Ga<sub>2</sub>TeSe (R3m, rhombohedral), ultrathin sheet, 2-layer stack by PBEsol+D3 -> cleavage energy E<sub>cl</sub> 0.35 J m-2